Simulation summary

Q: What does r2SCAN give for P63mc 4H-SiC with 2.78% Mn occupancy of the Si sublattice (1.3×10²¹ cm⁻³) (periodic array of neutral dopants, site beside 4 C (quasi-cubic), at the undoped r2SCAN lattice, second-lowest competing form, moved to the site beside 4 C (hexagonal), site symmetry 3m) (remark: not checked against measurements)?
A: The E_rel vs. the preferred configuration of 3m site symmetry is 0.65 eV, the mean Mn nearest-neighbour bond length is 1.914 angstrom, the shortest Mn nearest-neighbor distance is 1.910 angstrom, the maximum nearest-neighbour distance of Mn is 1.925 angstrom, the displacement Δr of Mn relative to the host lattice site is 0.00 angstrom and the magnetic moment per dopant atom is 1 μB.

Task: estimate the r2SCAN+rVV10 result for Cl-substituted 2H-MoSe₂ (P63/mmc, 1% of Se replaced, N_Cl = 3.2×10²⁰ cm⁻³) (bulk layered crystal, periodic array of neutral dopants, at the undoped r2SCAN+rVV10 lattice, a competing form, site symmetry m) (remark: not checked against measurements).
Answer: E_rel vs. the preferred configuration of 3m site symmetry -0.02 eV, mean Cl nearest-neighbour bond length 2.565 angstrom, shortest Cl nearest-neighbor distance 2.498 angstrom, maximum nearest-neighbour distance of Cl 2.700 angstrom, displacement Δr of Cl relative to the host lattice site 0.10 angstrom and magnetic moment per dopant atom 0.98 μB